Calculations on AlMe2(OiPr) adsorbed on TiN(111), with a full layer of O in the places of the next N (coverage 1.08 per nm², intact) with rev-vdW-DF2 (remark: an idealized termination; a bond of the surface opens) yield a shortest bond from adsorbate O to surface Ti of 1.95 Å.